1. VIn7Se8 [Cm], far pair: HSE06+D3(BJ) theoretical widest gap near the Fermi level 1.119 eV, theoretical gap between filled and empty levels 1.119 eV, net spin moment of the cell 4 μB, largest spin moment on one atom 1.997 μB
2. GaNaTe2 [I-42d, No. 122], Bi_Te, 1 in 16: HSE06 (remark: doubtful) theoretical widest gap near the Fermi level 1.084 eV
3. CuKTe [P-6m2, No. 187], Vac_K[0], 24-atom cell: r2SCAN theoretical widest gap near the Fermi level 1.077 eV, theoretical gap between filled and empty levels 0.000 eV
4. BaCrS2 [P4/nmm]: GW (G0W0@r²SCAN) theoretical widest gap near the Fermi level 1.144 eV, theoretical gap between filled and empty levels 1.144 eV